NdPd3S4 (space group #223)
functional: r2SCAN
G-modulus: 34.0 GPa
E: 92.7 GPa
Poisson's ratio: 0.36
mass density: 6.43 g/cc
bulk modulus −V(∂P/∂V): 112 GPa
universal anisotropy factor A_U: 0.00

Y3PtAl3Ge2 (space group #189)
functional: r2SCAN
G-modulus: 57.3 GPa
E: 144 GPa
Poisson's ratio: 0.25
mass density: 6.42 g/cc
bulk modulus −V(∂P/∂V): 96.8 GPa
universal anisotropy factor A_U: 1.1

Ca10(AsO4)6Se (space group P-3)
functional: r2SCAN
G-modulus: 39.7 GPa
E: 103 GPa
Poisson's ratio: 0.29
mass density: 3.79 g/cc
bulk modulus −V(∂P/∂V): 82.2 GPa
universal anisotropy factor A_U: 0.05

V2B (space group #140)
functional: r2SCAN
G-modulus: 208 GPa
E: 490 GPa
Poisson's ratio: 0.18
mass density: 6.00 g/cc
bulk modulus −V(∂P/∂V): 255 GPa
universal anisotropy factor A_U: 0.13

TiNi4Ir (space group #12)
functional: r2SCAN
G-modulus: 93.0 GPa
E: 246 GPa
Poisson's ratio: 0.32
mass density: 11.2 g/cc
bulk modulus −V(∂P/∂V): 233 GPa
universal anisotropy factor A_U: 1.3

Ba2YSb2 (space group Ibam)
functional: r2SCAN+rVV10
G-modulus: 11.3 GPa
E: 30.4 GPa
Poisson's ratio: 0.35
mass density: 4.94 g/cc
bulk modulus −V(∂P/∂V): 33.1 GPa
universal anisotropy factor A_U: 1.7

Hf2PdAg3 (space group P4mm)
functional: r2SCAN
G-modulus: 49.6 GPa
E: 133 GPa
Poisson's ratio: 0.34
mass density: 12.1 g/cc
bulk modulus −V(∂P/∂V): 142 GPa
universal anisotropy factor A_U: 3.7

CoRu2Ga3 (space group #123)
functional: r2SCAN
G-modulus: 99.3 GPa
E: 256 GPa
Poisson's ratio: 0.29
mass density: 10.1 g/cc
bulk modulus −V(∂P/∂V): 200 GPa
universal anisotropy factor A_U: 0.22

Zn3Ta2O8 (space group #15)
functional: r2SCAN
G-modulus: 45.8 GPa
E: 123 GPa
Poisson's ratio: 0.35
mass density: 7.16 g/cc
bulk modulus −V(∂P/∂V): 129 GPa
universal anisotropy factor A_U: 0.96

NdMg2Ag (space group Fm-3m)
functional: r2SCAN
G-modulus: 20.4 GPa
E: 53.9 GPa
Poisson's ratio: 0.32
mass density: 5.50 g/cc
bulk modulus −V(∂P/∂V): 49.6 GPa
universal anisotropy factor A_U: 0.07

MgP2 (space group P21/c)
functional: r2SCAN
G-modulus: 23.7 GPa
E: 62.1 GPa
Poisson's ratio: 0.31
mass density: 2.06 g/cc
bulk modulus −V(∂P/∂V): 54.3 GPa
universal anisotropy factor A_U: 0.64

CsReF8 (space group #129)
functional: r2SCAN
G-modulus: 5.8 GPa
E: 15.4 GPa
Poisson's ratio: 0.34
mass density: 4.95 g/cc
bulk modulus −V(∂P/∂V): 15.4 GPa
universal anisotropy factor A_U: 1.4